Simulation summary

The fluorine–vacancy complex (F_i–V_In) in bixbyite indium sesquioxide (Ia-3) (In site in a shell of 6 O, mean radius 2.19 Å, charge states 0 and -1 with net moments of 2 μB and 1 μB respectively) was studied in DD-r²SCAN + one-dimensional multiphonon theory with HSE06 coupling (remark: the same atoms are lower as another defect; one charge is never the lowest (negative U); other routes probably dominate; such values missed their lab check badly, and real capture can be far faster), where its σn(T = 300 K) for direct multiphonon capture of an electron at a defect of charge 0 equals 5.9e-18 cm².